First-principles data

When Pd substituting for Cu (site 6 of 6) in monoclinic Cu11Sb3 [Pm] (1 in 22) is calculated with r2SCAN+rVV10, the near-Fermi-level density of states (DOS, window half-width ≈ 0.4 eV) is 0.254 states/eV per atom. We ran SOGGA on Pt7Cu [Fm-3m] and found that its near-Fermi-level density of states (DOS, window half-width ≈ 0.4 eV) is 1.208 states/eV per atom.